First-principles data

V_Si near the interface of SiO₂ on strain-relaxed Si₀.₂₅Ge₀.₇₅(001), distance to interface 1 = 0.2 Å, in a-SiO₂, nearest neighbors 2 × O, 2 × Si | TASK (remark: one site in one model; shallow levels aren't counted; the defect moves or rebonds away from this site; includes a wider rearrangement of the stack) | most stable defect charge state with the Fermi energy at the valence-band maximum of Si₀.₂₅Ge₀.₇₅: 0.00 e | stable charge state at the CBM of Si₀.₂₅Ge₀.₇₅: -2 e